{"compound": "cubic PbSr2", "space_group": "Fm-3m", "method": "DFT (LDA)", "hole mass (harmonic mean over directions) [m_e]": 0.417, "shear modulus (Hill average) [GPa]": 16.27, "Young's modulus (Hill average) [GPa]": 40.90, "elastic constant C11 [GPa]": 55.44, "elastic constant C12 [GPa]": 14.34}
{"compound": "triclinic Bi2Cl2I3Br", "space_group": "P1", "method": "r²SCAN+rVV10", "hole mass (harmonic mean over directions) [m_e]": 0.961}
{"compound": "orthorhombic AlGaTe3", "space_group": "Cmc2_1", "method": "DFT (LDA)", "hole mass (harmonic mean over directions) [m_e]": 0.461}
{"compound": "orthorhombic AuAgY2Sr2Se6", "space_group": "Amm2", "method": "DFT-r2SCAN", "hole mass (harmonic mean over directions) [m_e]": 0.457, "highest zone-centre vibration of the computed cell [cm⁻¹]": 191.0, "energy of mixing from SrYAgSe3 and SrYAuSe3 in the Cmcm structure [meV/atom]": -0.552}
{"compound": "triclinic Hg2Ag4Si2Te5Se3", "space_group": "P1", "method": "DFT-r2SCAN", "hole mass (harmonic mean over directions) [m_e]": 0.351, "shear modulus (Hill average) [GPa]": 10.12, "Young's modulus (Hill average) [GPa]": 27.36, "energy of mixing from Ag2HgSiTe4 and Ag2HgSiSe4 in the Pmn21 structure [meV/atom]": 5.760, "Poisson's ratio (Hill average)": 0.352, "longitudinal speed of sound in a polycrystal [km/s]": 2.670}
{"compound": "trigonal SnZr2Ba3O9", "space_group": "P-3m1", "method": "DFT-r2SCAN", "remark": "doubtful", "hole mass (harmonic mean over directions) [m_e]": 1.228}
{"compound": "BaCaTiSnO6", "space_group": "F-43m", "method": "HISS", "remark": "doubtful", "hole mass (harmonic mean over directions) [m_e]": 1.065}
{"compound": "rhombohedral Pb3Mg2S5", "space_group": "R-3m", "method": "rev-vdW-DF2", "hole mass (harmonic mean over directions) [m_e]": 0.248}
{"compound": "hexagonal CuLuO2", "space_group": "P6_3/mmc", "method": "MS0", "remark": "doubtful", "hole mass (harmonic mean over directions) [m_e]": 4.069}
{"compound": "tetragonal Zn4STe3", "space_group": "I-42m", "method": "DFT-HSE06", "hole mass (harmonic mean over directions) [m_e]": 0.276, "shear modulus (Hill average) [GPa]": 26.35, "Young's modulus (Hill average) [GPa]": 67.79, "elastic constant C11 [GPa]": 76.05, "elastic constant C12 [GPa]": 41.34, "elastic constant C13 [GPa]": 41.58}
{"compound": "trigonal HfSi2C3", "space_group": "P3m1", "method": "DFT-r2SCAN", "hole mass (harmonic mean over directions) [m_e]": 2.204}
{"compound": "Mo2Se3Te", "space_group": "P-6m2", "method": "DFT (LDA)", "hole mass (harmonic mean over directions) [m_e]": 0.909}
{"compound": "Rb2I2BrCl3", "space_group": "R3m", "method": "DFT-PBEsol", "hole mass (harmonic mean over directions) [m_e]": 1.256, "shear modulus (Hill average) [GPa]": 4.32, "Young's modulus (Hill average) [GPa]": 11.48, "highest zone-centre vibration of the computed cell [cm⁻¹]": 260.6, "energy of mixing from RbIBr2 and RbICl2 in the R-3m structure [meV/atom]": 2.734, "Poisson's ratio (Hill average)": 0.327}
{"compound": "CaAg2Te2", "space_group": "P-3m1", "method": "DFT-PBEsol", "hole mass (harmonic mean over directions) [m_e]": 0.212, "shear modulus (Hill average) [GPa]": 15.03, "Young's modulus (Hill average) [GPa]": 41.04, "elastic constant C11 [GPa]": 76.59, "elastic constant C12 [GPa]": 40.96}
{"compound": "Mg2BeHgTe4", "space_group": "P-42m", "method": "SCAN+rVV10", "hole mass (harmonic mean over directions) [m_e]": 0.278, "energy of mixing from Be3HgTe4 and Mg3HgTe4 in the P-43m structure [meV/atom]": 15.89}
{"compound": "monoclinic Zn5HgS4Te2", "space_group": "Cm", "method": "r²SCAN+rVV10", "remark": "doubtful", "hole mass (harmonic mean over directions) [m_e]": 0.360}